Relaxed structures from a DFT study of interstitial H near the interface of Al2O3 on Si(001)

They can include metastable forms and reference structures, such as a clean host or a free molecule. Learned potentials proposed many of the starting structures, and made any amorphous part.

A periodic cell (Al54H5O93Si104, charge -1), relaxed in r2SCAN:
256
Lattice="10.8885 0 0 0 10.8885 0 0.0498 0.3116 31.9149" pbc="T T T"
O 1.439 4.28 0.027
H 4.583 0.973 0.114
O 4.037 7.107 0.135
Si 5.64 10.783 0.362
Si 0.219 5.315 0.532
Si 5.133 5.953 0.549
Si 8.348 2.554 0.581
Si 7.613 8.919 0.587
Si 10.678 0.413 0.706
Si 2.573 3.234 0.674
Si 3.059 8.276 0.754
Si 1.379 6.976 1.818
Si 6.849 7.045 1.801
Si 6.842 1.308 1.876
Si 1.451 1.555 1.923
Si 9.555 4.166 1.876
Si 9.445 9.663 1.864
Si 4.123 4.358 1.986
Si 4.34 9.71 2.028
Si 8.197 5.613 3.145
Si 2.834 0.16 3.235
Si 5.531 2.858 3.161
Si 0.026 8.333 3.172
Si 8.221 0.134 3.35
Si 0.023 2.859 3.303
Si 2.713 5.669 3.311
Si 5.559 8.271 3.364
Si 6.858 4.244 4.547
Si 4.155 1.551 4.592
Si 1.388 4.253 4.639
Si 9.56 6.963 4.557
Si 1.408 9.69 4.555
Si 9.574 1.509 4.674
Si 4.115 6.976 4.669
Si 6.886 9.649 4.707
Si 0.07 0.139 5.971
Si 5.491 0.169 5.983
Si 2.775 2.883 5.968
Si 8.201 2.905 5.969
Si 0.023 5.621 5.968
Si 5.493 5.579 5.955
Si 8.249 8.29 6.014
Si 2.752 8.352 5.976
Si 1.418 1.508 7.336
Si 6.857 1.529 7.346
Si 4.138 4.237 7.326
Si 9.565 4.253 7.34
Si 6.85 6.934 7.342
Si 1.404 6.975 7.335
Si 4.118 9.694 7.343
Si 9.608 9.676 7.344
Si 2.761 0.148 8.712
Si 8.237 0.153 8.691
Si 0.038 2.87 8.688
Si 5.485 2.89 8.696
Si 2.782 5.6 8.681
Si 8.213 5.595 8.715
Si 0.062 8.331 8.711
Si 5.488 8.317 8.691
Si 4.129 1.517 10.038
Si 1.409 4.238 10.033
Si 6.871 9.675 10.045
Si 9.576 1.51 10.088
Si 6.855 4.231 10.07
Si 4.141 6.946 10.069
Si 9.573 6.987 10.053
Si 1.402 9.679 10.096
Si 5.526 0.182 11.371
Si 2.751 2.853 11.388
Si 8.182 2.858 11.445
Si 0.049 5.617 11.375
Si 5.54 5.613 11.444
Si 2.767 8.296 11.426
Si 8.217 8.324 11.442
Si 0.034 0.141 11.477
Si 4.168 4.178 12.7
Si 9.545 4.291 12.715
Si 4.188 9.689 12.68
Si 1.409 1.521 12.812
Si 6.836 1.484 12.845
Si 1.386 6.934 12.789
Si 6.909 6.966 12.858
Si 9.526 9.682 12.858
Si 2.826 5.518 14.015
Si 10.847 2.94 14.065
Si 5.532 8.42 14.109
Si 2.857 10.99 14.068
Si 5.453 2.861 14.176
Si 8.275 5.569 14.236
Si 10.882 8.275 14.176
Si 8.154 0.145 14.286
Si 4.153 6.97 15.269
Si 1.447 4.188 15.373
Si 1.441 9.672 15.38
Si 9.502 1.657 15.532
Si 6.83 4.192 15.55
Si 4.103 1.469 15.569
Si 9.601 6.938 15.695
Si 6.769 9.677 15.729
Si 0.463 0.604 16.425
Si 2.163 2.281 16.582
Si 2.676 8.134 16.628
Si 5.687 5.9 16.657
Si 0.522 5.801 16.766
Si 7.975 8.092 17.038
Si 5.591 0.424 17.105
Si 7.957 2.722 17.056
O 1.577 7.012 17.176
O 6.852 6.899 17.305
O 6.966 1.376 17.525
H 4.89 5.361 17.775
O 3.603 8.711 17.808
H 0.151 0.317 17.855
O 2.2 2.35 18.248
O 0.436 5.029 18.211
O 8.525 8.742 18.407
O 8.294 3.34 18.488
O 5.189 0.368 18.744
Al 1.615 0.843 19.291
Al 1.065 3.618 19.256
O 1.506 10.017 19.285
Al 7.025 0.875 19.419
Al 3.745 8.254 19.464
O 8.787 0.599 19.613
O 2.507 4.662 19.602
O 5.446 7.606 19.609
O 0.345 2.042 19.688
O 5.426 4.689 19.833
Al 1.17 6.039 19.757
O 7.932 5.604 19.871
Al 8.653 9.623 19.944
Al 6.269 6.145 20.045
O 2.26 7.462 20.01
O 10.701 7.199 20.099
Al 7.64 3.766 20.16
O 6.587 2.285 20.324
O 6.913 10.148 20.319
Al 0.868 8.772 20.364
Al 4.438 11.082 20.431
O 2.892 1.036 20.52
Al 9.837 1.588 20.64
Al 3.913 4.416 20.583
O 0.279 4.672 20.578
Al 9.136 6.618 20.717
O 4.291 9.386 20.713
O 10.181 9.617 20.812
Al 6.036 8.698 20.985
O 8.092 8.096 21.097
O 9.08 3.12 21.172
O 4.143 3.019 21.63
O 6.118 6.607 21.797
O 5.24 0.714 21.931
O 3.42 5.483 22.012
O 10.626 0.918 22.051
Al 2.814 1.901 22.067
Al 5.859 2.486 22.077
O 6.939 4.045 22.061
O 1.391 9.198 22.117
Al 10.455 4.417 22.154
O 9.099 5.674 22.243
O 1.527 3.113 22.368
Al 10.651 10.019 22.528
O 6.235 9.125 22.749
Al 4.666 6.449 22.767
O 7.378 1.656 22.907
Al 8.223 8.436 22.902
Al 6.683 10.918 22.922
Al 8.339 3.102 22.985
Al 2.187 4.631 22.987
O 0.734 5.592 23.063
Al 7.237 5.561 23.113
O 10.01 8.283 23.186
O 8.378 10.211 23.245
O 2.188 0.892 23.346
O 3.992 7.949 23.264
Al 2.437 8.755 23.419
Al 0.436 1.788 23.529
O 10.084 3.154 23.455
O 5.299 2.707 23.97
O 5.499 5.545 23.997
Al 10.913 6.97 23.963
O 7.675 7.138 23.97
O 10.777 10.797 24.245
O 7.962 4.329 24.314
Al 4.99 9.166 24.284
O 3.005 4.093 24.426
O 5.75 10.813 24.511
O 1.473 7.828 24.583
Al 4.76 4.18 24.722
O 3.218 9.754 24.716
Al 9.144 10.527 24.841
Al 2.154 0.427 25.104
Al 5.08 1.405 25.104
O 1.05 2.04 25.308
O 10.255 6.135 25.368
Al 8.88 5.032 25.605
O 5.713 8.245 25.631
O 3.453 1.557 25.722
Al 7.409 7.667 25.659
O 8.511 9.102 25.709
Al 2.321 3.146 25.878
O 8.63 0.772 26.08
Al 2 8.408 26.217
O 7.72 6.068 26.438
O 1.445 10.192 26.448
O 4.48 4.309 26.496
O 1.844 4.893 26.523
O 5.884 2.019 26.562
O 3.464 7.387 26.744
O 9.875 4.193 26.825
Al 0.283 5.706 26.933
Al 7.392 1.375 27.116
Al 3.373 5.659 27.082
O 0.805 7.486 27.191
Al 5.16 8.052 27.383
Al 8.229 9.676 27.408
Al 4.729 2.834 27.698
O 7.257 8.227 27.679
O 2.728 2.877 27.774
Al 0.421 10.827 27.769
Al 9.675 2.933 28.001
O 9.94 9.684 27.957
O 7.065 10.855 28.095
O 7.96 2.614 28.191
Al 7.611 6.534 28.172
O 5.64 6.502 28.251
O 4.659 9.422 28.25
O 10.612 1.476 28.355
O 9.448 6.836 28.509
Al 10.65 8.089 28.497
O 0.532 5.19 28.694
O 4.442 1.317 28.77
O 3.309 5.255 28.867
Al 2.713 1.51 28.986
O 5.596 3.755 28.973
Al 1.909 4.157 28.961
Al 5.473 10.697 29.036
O 1.807 10.91 28.952
O 7.959 5.186 29.295
Al 4.998 5.381 29.439
Al 7.28 3.599 29.548
Al 9.814 5.37 29.628
O 9.91 3.484 29.685
O 1.635 2.642 29.933
O 0.586 8.557 29.879
Al 10.83 2.036 30.215
Al 1.398 9.921 30.406
O 5.891 10.669 30.7
O 0.368 0.391 31.045
O 5.532 5.579 31.043
O 7.537 3.14 31.17
O 10.283 6.014 31.159
H 8.232 8.71 31.209
H 3.432 3.031 31.458
O 2.628 9.61 31.517
O 9.779 1.969 31.898

A periodic cell (Al54H5O93Si104, charge +1), relaxed in r2SCAN:
256
Lattice="10.8885 0 0 0 10.8885 0 0.0498 0.3116 31.9149" pbc="T T T"
O 1.459 4.347 0.01
O 4.017 7.106 0.107
Si 8.354 2.584 0.529
Si 2.769 3.513 0.469
Si 0.201 5.365 0.518
Si 5.114 5.958 0.517
Si 5.997 10.435 0.477
Si 10.608 0.38 0.634
Si 7.708 8.751 0.611
Si 3.03 8.276 0.707
H 2.131 2.054 0.897
Si 6.861 1.34 1.825
Si 9.559 4.176 1.842
Si 1.366 6.998 1.806
Si 6.805 6.976 1.839
Si 9.448 9.664 1.879
Si 4.144 4.401 2.042
Si 4.32 9.673 1.992
Si 1.289 1.354 2.089
Si 5.522 2.825 3.155
Si 8.205 5.588 3.156
Si 0.017 8.323 3.182
Si 2.874 0.112 3.279
Si 8.195 0.142 3.338
Si 0.005 2.904 3.315
Si 2.681 5.693 3.318
Si 5.545 8.271 3.374
Si 6.855 4.221 4.542
Si 4.153 1.551 4.614
Si 9.548 6.958 4.565
Si 1.399 9.662 4.578
Si 9.571 1.499 4.666
Si 1.392 4.261 4.656
Si 4.106 6.97 4.678
Si 6.88 9.648 4.709
Si 5.489 5.564 5.95
Si 0.067 0.135 5.973
Si 5.49 0.161 5.995
Si 2.768 2.882 5.981
Si 8.198 2.893 5.971
Si 0.013 5.618 5.977
Si 2.747 8.334 5.997
Si 8.24 8.287 6.018
Si 1.409 1.505 7.341
Si 4.135 4.233 7.332
Si 9.555 4.247 7.343
Si 6.842 6.926 7.339
Si 1.394 6.964 7.35
Si 9.603 9.671 7.345
Si 6.855 1.522 7.352
Si 4.11 9.69 7.35
Si 2.752 0.145 8.716
Si 8.233 0.147 8.694
Si 0.028 2.866 8.692
Si 5.482 2.885 8.698
Si 2.776 5.593 8.688
Si 8.203 5.591 8.716
Si 0.054 8.328 8.716
Si 5.48 8.307 8.69
Si 4.122 1.513 10.038
Si 1.4 4.232 10.035
Si 6.864 9.668 10.041
Si 9.569 1.506 10.091
Si 6.848 4.229 10.072
Si 4.133 6.942 10.072
Si 9.564 6.982 10.053
Si 1.394 9.676 10.099
Si 5.519 0.177 11.367
Si 2.743 2.848 11.387
Si 8.175 2.855 11.445
Si 0.04 5.614 11.373
Si 5.533 5.61 11.444
Si 2.758 8.292 11.426
Si 8.208 8.32 11.44
Si 0.026 0.138 11.478
Si 4.158 4.176 12.695
Si 9.537 4.29 12.712
Si 4.18 9.685 12.676
Si 1.402 1.518 12.81
Si 6.828 1.48 12.841
Si 1.377 6.931 12.787
Si 6.901 6.964 12.857
Si 9.517 9.679 12.856
Si 2.817 5.516 14.011
Si 10.84 2.939 14.059
Si 5.524 8.419 14.104
Si 2.849 10.988 14.063
Si 5.443 2.858 14.168
Si 8.268 5.568 14.233
Si 10.871 8.271 14.172
Si 8.146 0.142 14.281
Si 4.142 6.971 15.261
Si 1.439 4.188 15.368
Si 1.429 9.673 15.372
Si 9.493 1.657 15.523
Si 6.819 4.192 15.538
Si 4.095 1.467 15.56
Si 9.591 6.937 15.692
Si 6.761 9.677 15.722
Si 0.451 0.602 16.419
Si 2.154 2.278 16.573
Si 5.676 5.899 16.647
Si 2.666 8.136 16.619
Si 0.513 5.801 16.763
Si 7.947 2.726 17.043
Si 7.964 8.093 17.033
Si 5.586 0.426 17.096
O 1.567 7.014 17.164
O 6.843 6.895 17.294
O 6.959 1.379 17.507
H 0.136 0.311 17.846
H 4.876 5.356 17.762
O 3.598 8.72 17.789
O 2.2 2.35 18.234
O 0.427 5.03 18.206
O 8.511 8.749 18.398
O 8.28 3.349 18.471
O 5.188 0.369 18.731
Al 1.074 3.622 19.246
Al 1.616 0.847 19.284
O 1.508 10.023 19.268
Al 7.023 0.887 19.407
Al 3.741 8.268 19.448
O 8.784 0.612 19.595
O 2.517 4.671 19.573
O 5.444 7.623 19.583
O 0.348 2.049 19.68
Al 1.175 6.045 19.746
O 5.441 4.694 19.817
O 7.931 5.62 19.849
Al 8.65 9.641 19.931
Al 6.269 6.163 20.013
O 2.26 7.472 19.996
Al 7.623 3.784 20.14
O 10.701 7.203 20.085
O 6.582 2.293 20.315
Al 0.866 8.778 20.344
O 6.909 10.17 20.322
Al 4.441 0.199 20.419
O 2.896 1.043 20.506
Al 9.832 1.606 20.622
Al 3.919 4.425 20.559
O 0.306 4.672 20.581
Al 9.128 6.64 20.692
O 4.289 9.392 20.705
O 10.18 9.63 20.797
Al 6.034 8.706 20.97
O 8.087 8.114 21.08
O 9.072 3.14 21.155
O 4.143 3.035 21.617
O 6.114 6.625 21.769
O 5.225 0.731 21.929
O 10.612 0.933 22.041
O 6.933 4.059 22.049
O 3.417 5.493 21.991
Al 2.832 1.898 22.056
Al 5.855 2.5 22.059
Al 10.435 4.443 22.136
O 1.389 9.207 22.101
O 9.089 5.699 22.224
O 1.544 3.104 22.388
Al 10.658 10.035 22.507
Al 4.661 6.468 22.736
O 6.229 9.135 22.738
O 7.368 1.671 22.909
Al 8.216 8.449 22.881
Al 6.675 10.93 22.906
Al 8.331 3.119 22.965
Al 2.181 4.646 22.965
O 0.725 5.603 23.05
Al 7.231 5.579 23.085
O 10.004 8.306 23.172
O 2.187 0.878 23.323
O 3.993 7.963 23.255
O 8.359 10.219 23.258
O 10.077 3.176 23.437
Al 2.436 8.762 23.399
Al 0.44 1.819 23.492
Al 10.911 6.992 23.935
O 7.667 7.15 23.95
O 5.288 2.736 23.961
O 5.496 5.578 23.977
O 10.774 10.806 24.242
O 7.958 4.351 24.303
Al 4.991 9.174 24.27
O 2.991 4.159 24.44
O 5.739 10.825 24.499
O 1.474 7.832 24.566
Al 4.761 4.214 24.698
O 3.202 9.741 24.733
Al 9.157 10.475 24.835
Al 2.142 0.434 25.071
Al 5.078 1.422 25.076
O 1.041 2.056 25.285
O 10.265 6.162 25.353
Al 8.878 5.07 25.58
Al 7.411 7.681 25.631
O 5.725 8.293 25.644
O 3.448 1.568 25.681
O 8.574 9.04 25.709
Al 2.327 3.144 25.832
O 8.58 0.601 26.191
Al 2.021 8.45 26.177
O 7.73 6.106 26.44
O 1.442 10.226 26.432
O 4.513 4.347 26.482
O 5.882 2.011 26.555
O 1.855 4.889 26.614
O 3.485 7.44 26.747
O 9.876 4.238 26.811
Al 0.281 5.764 26.913
Al 3.418 5.71 27.05
Al 7.365 1.369 27.162
O 0.818 7.532 27.179
Al 5.199 8.119 27.411
Al 8.241 9.755 27.363
O 2.751 2.872 27.709
Al 4.742 2.866 27.665
O 7.251 8.301 27.692
Al 0.41 10.873 27.72
Al 9.674 2.989 27.981
O 9.949 9.733 27.975
O 7.967 2.651 28.163
Al 7.621 6.6 28.161
O 7.061 10.895 28.215
O 10.631 1.537 28.321
O 5.662 6.546 28.258
O 4.681 9.426 28.382
O 9.442 6.9 28.523
Al 10.659 8.138 28.481
O 0.507 5.243 28.69
O 4.441 1.358 28.776
Al 1.907 4.204 28.763
O 3.328 5.277 28.833
Al 2.711 1.542 28.928
O 1.795 10.948 28.926
O 5.61 3.776 28.953
Al 5.461 10.757 29.103
O 7.96 5.234 29.29
Al 5.009 5.399 29.4
Al 7.295 3.64 29.51
Al 9.809 5.423 29.605
O 9.9 3.517 29.683
O 1.662 2.713 29.878
O 0.575 8.566 29.902
Al 10.87 2.085 30.143
Al 1.41 9.939 30.354
O 5.695 10.925 30.831
O 0.393 0.434 31.019
O 5.502 5.559 31.035
O 7.519 3.168 31.144
H 8.193 8.686 31.148
H 3.577 3.269 31.24
O 10.25 6.048 31.165
O 2.618 9.652 31.507
O 9.768 1.977 31.88

A periodic cell (Al54H5O93Si104, charge -1), relaxed in r2SCAN:
256
Lattice="10.8885 0 0 0 10.8885 0 0.0498 0.3116 31.9149" pbc="T T T"
O 4.084 7.094 0.117
Si 0.193 5.466 0.331
Si 8.404 2.591 0.527
Si 5.16 5.921 0.524
Si 6.053 10.43 0.501
Si 10.739 0.434 0.642
Si 7.793 8.769 0.619
Si 3.277 2.583 0.736
Si 3.08 8.273 0.674
H 4.285 1.48 0.824
Si 1.403 6.985 1.748
Si 6.93 1.344 1.846
Si 9.676 4.185 1.773
Si 6.874 6.969 1.812
Si 1.509 1.532 1.891
Si 9.552 9.695 1.867
Si 4.207 4.305 1.963
Si 4.354 9.672 1.988
Si 8.298 5.576 3.107
Si 2.876 0.137 3.225
Si 0.093 2.873 3.235
Si 5.626 2.862 3.185
Si 2.727 5.623 3.215
Si 0.097 8.321 3.16
Si 8.272 0.133 3.33
Si 5.593 8.25 3.341
Si 6.97 4.224 4.546
Si 9.615 6.954 4.53
Si 4.213 1.536 4.568
Si 9.657 1.507 4.626
Si 1.435 4.242 4.603
Si 4.147 6.915 4.605
Si 1.476 9.662 4.552
Si 6.93 9.635 4.676
Si 0.13 0.128 5.942
Si 2.825 2.873 5.935
Si 0.076 5.607 5.941
Si 5.552 5.553 5.913
Si 2.811 8.303 5.947
Si 5.541 0.152 5.962
Si 8.29 2.88 5.96
Si 8.295 8.277 5.984
Si 1.468 1.501 7.31
Si 6.912 1.515 7.319
Si 4.19 4.222 7.294
Si 9.628 4.242 7.328
Si 6.892 6.921 7.31
Si 1.452 6.955 7.316
Si 4.165 9.668 7.312
Si 9.655 9.667 7.312
Si 2.805 0.13 8.68
Si 8.283 0.139 8.667
Si 0.092 2.858 8.675
Si 5.532 2.875 8.668
Si 2.83 5.584 8.657
Si 8.254 5.583 8.687
Si 0.104 8.32 8.682
Si 5.533 8.301 8.667
Si 4.169 1.503 10.01
Si 1.457 4.228 10.016
Si 6.891 4.224 10.045
Si 4.179 6.938 10.047
Si 9.61 6.979 10.026
Si 6.911 9.665 10.02
Si 9.614 1.504 10.066
Si 1.438 9.672 10.069
Si 5.561 0.171 11.349
Si 0.085 5.609 11.349
Si 2.792 2.841 11.369
Si 8.213 2.851 11.422
Si 5.574 5.604 11.423
Si 2.8 8.291 11.403
Si 8.251 8.314 11.419
Si 0.067 0.134 11.453
Si 4.201 4.172 12.684
Si 9.573 4.289 12.689
Si 4.215 9.687 12.662
Si 1.436 1.517 12.79
Si 6.86 1.481 12.826
Si 1.415 6.931 12.765
Si 6.935 6.963 12.838
Si 9.552 9.681 12.835
Si 10.865 2.933 14.042
Si 2.851 5.513 13.994
Si 10.906 8.275 14.147
Si 5.555 8.416 14.092
Si 2.882 10.995 14.052
Si 5.479 2.857 14.168
Si 8.3 5.565 14.212
Si 8.171 0.141 14.267
Si 1.458 4.191 15.346
Si 4.173 6.967 15.252
Si 1.459 9.675 15.352
Si 9.511 1.655 15.514
Si 6.86 4.19 15.537
Si 4.105 1.483 15.566
Si 9.611 6.951 15.662
Si 6.772 9.691 15.714
Si 0.473 0.6 16.4
Si 2.155 2.293 16.578
Si 5.709 5.896 16.64
Si 2.689 8.137 16.602
Si 0.525 5.811 16.728
Si 7.982 8.105 17.013
Si 5.583 0.44 17.109
Si 7.97 2.716 17.06
O 1.584 7.017 17.127
O 6.866 6.908 17.271
O 6.958 1.387 17.518
H 0.146 0.309 17.825
H 4.927 5.34 17.761
O 3.595 8.718 17.792
O 2.149 2.371 18.238
O 0.416 5.046 18.166
O 8.527 8.758 18.375
O 8.322 3.333 18.487
O 5.163 0.396 18.742
Al 1.578 0.864 19.285
Al 0.969 3.645 19.265
O 1.474 10.039 19.272
Al 6.992 0.879 19.435
Al 3.717 8.257 19.454
O 8.751 0.598 19.605
O 5.416 7.601 19.604
O 0.299 2.047 19.695
O 2.406 4.67 19.652
O 5.312 4.721 19.829
Al 1.111 6.065 19.752
O 7.887 5.582 19.876
Al 8.623 9.606 19.932
O 2.221 7.48 19.986
Al 6.222 6.128 20.067
O 10.66 7.236 20.081
Al 7.67 3.753 20.175
O 6.569 2.313 20.314
O 6.888 10.134 20.293
Al 4.384 0.223 20.44
Al 0.831 8.795 20.355
O 2.837 1.065 20.527
O 0.104 4.736 20.51
Al 3.831 4.43 20.614
Al 9.798 1.563 20.651
Al 9.13 6.567 20.727
O 4.256 9.406 20.686
O 10.146 9.638 20.799
Al 5.997 8.703 20.967
O 8.075 8.074 21.081
O 9.069 3.099 21.197
O 4.085 3.024 21.655
O 6.094 6.613 21.8
O 5.239 0.73 21.907
Al 2.667 1.987 22.044
O 3.389 5.517 22.028
O 10.553 0.906 22.074
Al 5.821 2.513 22.09
O 6.919 4.054 22.059
O 1.337 9.211 22.116
O 1.451 3.277 22.229
Al 10.497 4.371 22.163
O 9.078 5.646 22.268
Al 10.578 10.006 22.528
O 6.184 9.135 22.724
Al 4.648 6.463 22.775
O 7.362 1.665 22.911
Al 8.172 8.415 22.887
Al 6.657 10.929 22.898
Al 8.315 3.122 23
Al 2.165 4.685 23.015
O 0.706 5.633 23.056
Al 7.205 5.561 23.125
O 3.952 7.952 23.25
O 9.963 8.287 23.18
O 8.329 10.195 23.22
O 2.026 0.993 23.325
Al 2.396 8.747 23.402
O 10.059 3.131 23.496
Al 0.283 1.685 23.639
O 5.32 2.765 23.982
O 5.466 5.553 23.999
Al 10.863 6.982 23.971
O 7.608 7.147 23.977
Al 4.94 9.202 24.249
O 7.931 4.34 24.338
O 10.654 10.811 24.27
O 2.959 4.06 24.427
O 5.757 10.829 24.498
O 1.433 7.849 24.589
O 3.197 9.832 24.582
Al 4.714 4.211 24.759
Al 9.032 10.49 24.844
Al 2.166 0.431 25.07
Al 5.092 1.433 25.078
O 0.978 1.983 25.388
O 10.197 6.154 25.365
O 3.447 1.543 25.574
Al 8.808 5.093 25.632
O 5.595 8.28 25.633
Al 7.3 7.697 25.666
O 8.467 9.059 25.696
Al 2.254 3.132 25.895
O 8.473 0.636 26.172
Al 1.895 8.383 26.254
O 1.433 10.184 26.416
O 4.464 4.424 26.523
O 1.752 4.913 26.481
O 7.645 6.12 26.468
O 5.829 2.041 26.584
O 3.356 7.4 26.834
O 9.813 4.277 26.873
Al 0.238 5.709 26.944
Al 7.31 1.403 27.209
Al 3.23 5.633 27.158
O 0.659 7.514 27.176
Al 5.071 8.117 27.425
Al 8.159 9.774 27.365
O 2.823 2.814 27.599
O 7.135 8.326 27.634
Al 4.666 2.886 27.692
Al 0.392 10.911 27.702
O 9.893 9.777 27.923
Al 9.64 3.033 28.056
O 7.929 2.671 28.215
Al 7.499 6.64 28.191
O 7.003 10.909 28.232
O 5.579 6.587 28.325
O 10.553 1.546 28.353
O 4.61 9.457 28.383
Al 10.556 8.177 28.487
O 9.26 7.039 28.622
O 0.415 5.416 28.773
O 4.409 1.389 28.869
Al 2.663 1.675 28.912
O 1.784 11.035 28.885
O 5.543 3.804 28.969
O 3.203 5.289 28.971
Al 5.394 10.778 29.137
O 7.883 5.238 29.266
Al 4.926 5.411 29.443
Al 7.212 3.659 29.547
Al 9.666 5.534 29.643
O 9.9 3.585 29.729
Al 1.685 4.632 29.733
O 0.596 8.632 29.82
O 1.599 2.782 29.878
Al 10.844 2.1 30.158
Al 1.46 9.983 30.302
O 5.74 10.88 30.853
O 0.433 0.436 31.003
O 5.554 5.545 31.032
H 8.259 8.72 31.148
H 3.356 3.214 31.215
O 7.53 3.171 31.162
O 9.964 6.215 31.223
O 1.432 5.034 31.416
O 2.671 9.613 31.437
O 9.802 1.967 31.861
